First-principles data

crystal; system; theory; remark; 0 K dissociation energy [eV]
gas-phase dissociation AlH2(NEtMe)⁺ → AlH(NEtMe) + H⁺; -; ωB97M-V//ωB97X-D3(BJ); not checked against measurements; 9.21
gas-phase dissociation Ta(NtBu)H3⁺ (rearranged) → Ta(NtBu)H2⁺ + H; -; ωB97M-V//ωB97X-D3(BJ); not checked against measurements; 2.39
gas-phase dissociation BCl2(Me-amd)⁻ → BCl(Me-amd)⁻ + Cl; Me-amd: N,N'-dimethylacetamidinato; ωB97M-V//ωB97X-D3(BJ); not checked against measurements; 4.08
loss of neutral NH₂ from CuCl(NH₂)⁻ to form CuCl⁻ in the gas phase; -; ωB97M-V//ωB97X-D3(BJ); "not checked against measurements; the double hybrid and the other functionals disagree"; 3.70
gas-phase dissociation InF3(PMe3)⁺ (in loosely held pieces) → InF3 + PMe3⁺; -; ωB97M-V//ωB97X-D3(BJ); not checked against measurements; 0.43
gas-phase dissociation MgCl(OtBu)⁻ → Mg(OtBu) + Cl⁻; -; ωB97M-V//ωB97X-D3(BJ); not checked against measurements; 1.95
the gas-phase dissociation Ga(MeCp)⁺ → Ga⁺ + MeCp; -; ωB97M-V//ωB97X-D3(BJ); not checked against measurements; 1.58
gas-phase dissociation WCl5(OiPr)⁺ → WCl5⁺ + OiPr; -; ωB97M-V//ωB97X-D3(BJ); "not checked against measurements; the ion is at best metastable"; 2.00
the gas-phase dissociation O2CH⁻ → HCO⁻ + O; parent molecule: the neutral radical of the formato ligand; ωB97M-V//ωB97X-D3(BJ); not checked against measurements; 7.42
the gas-phase dissociation GeH3(OtBu)⁺ → GeH3⁺ + OtBu; -; ωB97M-V//ωB97X-D3(BJ); not checked against measurements; 2.55
gas-phase dissociation SiCl2(NHMe2)⁻ (in loosely held pieces) → SiCl2⁻ + HNMe2; -; ωB97M-V//ωB97X-D3(BJ); not checked against measurements; 0.34
gas-phase dissociation CHCl=CHCl⁻ (much stretched) → CHClCCl⁻ (as loosely held pieces) + H; parent molecule: (Z)-1,2-dichloroethylene; ωB97M-V//ωB97X-D3(BJ); not checked against measurements; 1.75